According to HSE06, an O vacancy with added H and OH near the interface of nitrided SiO2 on the polar faces of 4H-SiC (interface 1, 4H-SiC(0001) (Si face) against nitrided a-SiO2, site 0.9 Å into the SiO2) (remark: one site in one model; shallow levels aren't counted; a lower structure may be missing) has a thermodynamically stable charge state with E_F at the 4H-SiC valence band maximum of 2 e and a q at E_F = E_CBM (4H-SiC) of 0.00 e.